Bi2 Ni4 S1 (Cmcm, No. 63) by r²SCAN+rVV10 → computed energy gap 0.00 eV
In1 Mg3 Sr1 (Pmma, No. 51) by r2SCAN → computed energy gap 0.00 eV
Ag1 As2 Ga3 Se2 (P-4m2, No. 115) by r2SCAN → computed energy gap 0.45 eV
Ag3Sn6As (P21/m) by r2SCAN → computed energy gap 0.00 eV
BaU2O6 (Fm-3m) by r²SCAN+U → computed energy gap 2.34 eV
Ba1 Lu2 S4 (Pnma, No. 62) by an optimally tuned hybrid with spin-orbit coupling → computed energy gap 3.20 eV
PrB2O4Cl (P21) by HSE06 (remark: 4f levels left out) → computed energy gap 6.10 eV
BaTh2P2Se2 (I-4) by r²SCAN+rVV10 → computed energy gap 1.08 eV
As2 Cr1 Mn2 O2 Sr2 (I4/mmm, No. 139) by r2SCAN → computed energy gap 0.61 eV
Ca2 O3 Zn1 (Cmc21, No. 36) by HSE06 → computed energy gap 4.08 eV
As2 Ga1 Mn1 O8 (I-4, No. 82) by HSE06 → computed energy gap 3.63 eV
Cs2 Sb2 Si1 (Ibam, No. 72) by r2SCAN → computed energy gap 0.91 eV